First-principles data

HfCaGeO5 in #15, +3% biaxial strain in the (001) plane, other dimensions held by r2SCAN meta-GGA → average nearest-neighbor distance 1.895 angstrom, minimum first-shell distance around Ca 2.274 angstrom, longest center-to-vertex distance in the Ca coordination polyhedron 2.737 angstrom
RbAuH2I4 in I222, on the lattice of RbAgH2I4 by r2SCAN meta-GGA → average nearest-neighbor distance 2.273 angstrom, avg. NN distance at the Au site (4 neighbors) 2.834 angstrom
2H-TaSe2 in P63/mmc, +2.25% shear strain between [1-100] and [0001] by r2SCAN+D3(BJ) → average nearest-neighbor distance 2.589 angstrom, minimum first-shell distance around Se 2.589 angstrom, longest center-to-vertex distance in the Se coordination polyhedron 2.594 angstrom
YScAu2Ga2 in P-3m1, on the lattice of YScCu2Ga2 by r2SCAN meta-GGA → average nearest-neighbor distance 2.632 angstrom, avg. NN distance at the Au site (3 neighbors) 2.459 angstrom
ZnSrO2 in #166, +2.4% biaxial strain in the (0001) plane, other dimensions held by HSE06 hybrid DFT → average nearest-neighbor distance 1.966 angstrom, minimum first-shell distance around Zn 1.761 angstrom, longest center-to-vertex distance in the Zn coordination polyhedron 1.761 angstrom
NiAs-type MgTe, +1.5% shear strain between [1-100] and [11-20] by r2SCAN meta-GGA → average nearest-neighbor distance 2.963 angstrom, minimum first-shell distance around Mg 2.963 angstrom, longest center-to-vertex distance in the Mg coordination polyhedron 2.986 angstrom
GaCd3La4 in #166, on the lattice of La4Zn3Ga by r2SCAN meta-GGA → average nearest-neighbor distance 3.180 angstrom, avg. NN distance at the Cd site (8 neighbors) 3.283 angstrom
Ti2Ge in P63/mmc, on the lattice of Ti2Sn by r2SCAN meta-GGA → average nearest-neighbor distance 2.757 angstrom, avg. NN distance at the Ge site (11 neighbors) 2.931 angstrom
rock-salt InSe in Fm-3m, +3% uniaxial strain along [001], other dimensions held by r2SCAN meta-GGA → average nearest-neighbor distance 2.931 angstrom, minimum first-shell distance around In 2.931 angstrom, longest center-to-vertex distance in the In coordination polyhedron 3.019 angstrom
CoSi in #12, on the lattice of PtSi by r2SCAN meta-GGA → average nearest-neighbor distance 2.324 angstrom, avg. NN distance at the Co site (4 neighbors) 2.359 angstrom
Y2Sc2Se3S in Pm, -3% biaxial strain in the (001) plane, other dimensions held by r2SCAN meta-GGA → average nearest-neighbor distance 2.633 angstrom, minimum first-shell distance around Y 2.702 angstrom, longest center-to-vertex distance in the Y coordination polyhedron 2.907 angstrom
LaCo2B2 in Fddd, on the lattice of YCo2B2 by r2SCAN meta-GGA → average nearest-neighbor distance 2.130 angstrom, avg. NN distance at the La site (18 neighbors) 2.977 angstrom
ordered Mg0.4Cd0.6Se0.2Te0.8 in #160, +2.4% biaxial strain in the (10-10) plane, other dimensions held by HSE06 hybrid DFT → average nearest-neighbor distance 2.788 angstrom, minimum first-shell distance around Cd 2.765 angstrom, longest center-to-vertex distance in the Cd coordination polyhedron 2.887 angstrom
Al5In2P3As4 in #160, -4.5% uniaxial strain along [0001], other dimensions held by r2SCAN meta-GGA → average nearest-neighbor distance 2.395 angstrom, minimum first-shell distance around Al 2.304 angstrom, longest center-to-vertex distance in the Al coordination polyhedron 2.443 angstrom
SnTiO in #156, on the lattice of HfSnO by rVV10 → average nearest-neighbor distance 2.404 angstrom, avg. NN distance at the Ti site (3 neighbors) 1.998 angstrom
Ru3Ti3BP2 in #189, on the lattice of Sc3Ru3BP2 by r2SCAN meta-GGA → average nearest-neighbor distance 2.463 angstrom, avg. NN distance at the Ti site (11 neighbors) 2.759 angstrom
Gd2O3 in #12, on the lattice of In2O3 by GGA-PBEsol → average nearest-neighbor distance 2.161 angstrom, average distance from the Gd site to its first coordination shell 2.247 angstrom
Ga2SrO4 in #11, on the lattice of SrIn2O4 by GGA-PBEsol → average nearest-neighbor distance 2.104 angstrom, avg. NN distance at the Ga site (6 neighbors) 2.108 angstrom
ordered Mg0.25Cd0.5Hg0.25S in #6, +2.4% uniaxial strain along [001], other dimensions held by r2SCAN meta-GGA → average nearest-neighbor distance 2.520 angstrom, minimum first-shell distance around Mg 2.469 angstrom, longest center-to-vertex distance in the Mg coordination polyhedron 2.489 angstrom
antifluorite Mg2C, +2.25% biaxial strain in the (110) plane, other dimensions held by r2SCAN meta-GGA → average nearest-neighbor distance 2.363 angstrom, minimum first-shell distance around Mg 2.363 angstrom, longest center-to-vertex distance in the Mg coordination polyhedron 2.403 angstrom
GeSSe in P3m1, on the lattice of HfSSe by r2SCAN+D3(BJ) → average nearest-neighbor distance 2.541 angstrom, avg. NN distance at the Ge site (6 neighbors) 2.545 angstrom
ordered Ta0.25Nb0.75 in #10, on the lattice of TaMo3 by r2SCAN meta-GGA → average nearest-neighbor distance 2.738 angstrom, avg. NN distance at the Nb site (8 neighbors) 2.757 angstrom
Al2GaN3 in #164, +1.2% shear strain between [0001] and [1-100] by r2SCAN meta-GGA → average nearest-neighbor distance 2.029 angstrom, minimum first-shell distance around Al 2.018 angstrom, longest center-to-vertex distance in the Al coordination polyhedron 2.043 angstrom
Ca4SeS5 in Cm, on the lattice of Ba4SeS5 by r2SCAN meta-GGA → average nearest-neighbor distance 2.652 angstrom, avg. NN distance at the Ca site (7 neighbors) 3.213 angstrom
AlIn3N3As in #8, on the lattice of Ga3AlN3As by r2SCAN meta-GGA → average nearest-neighbor distance 1.979 angstrom
Ni2C in #189, on the lattice of Ni2B by r2SCAN meta-GGA → average nearest-neighbor distance 2.023 angstrom, avg. NN distance at the C site (9 neighbors) 2.163 angstrom
CoAuSe2 in #194, on the lattice of AuCoS2 by r2SCAN meta-GGA → average nearest-neighbor distance 2.266 angstrom, avg. NN distance at the Se site (4 neighbors) 2.266 angstrom
Al3BP4 in #38, on the lattice of Ga3BP4 by r2SCAN meta-GGA → average nearest-neighbor distance 2.175 angstrom, avg. NN distance at the Al site (4 neighbors) 2.329 angstrom
cubic Cs2NaAlF6 in Fm-3m, +2% biaxial strain in the (001) plane, other dimensions held by HSE06 hybrid DFT → average nearest-neighbor distance 2.162 angstrom, minimum first-shell distance around Al 1.841 angstrom, longest center-to-vertex distance in the Al coordination polyhedron 1.844 angstrom
MnPb2 in I4/mcm, on the lattice of MnSn2 by r2SCAN meta-GGA → average nearest-neighbor distance 2.866 angstrom, avg. NN distance at the Pb site (15 neighbors) 3.330 angstrom
Co4NiNb in #216, on the lattice of NbIrCo4 by r2SCAN meta-GGA → average nearest-neighbor distance 2.495 angstrom, avg. NN distance at the Ni site (16 neighbors) 2.798 angstrom
Ca2AuMg in P4/mmm, on the lattice of Ca2AuAg by r2SCAN meta-GGA → average nearest-neighbor distance 3.151 angstrom, avg. NN distance at the Mg site (8 neighbors) 3.151 angstrom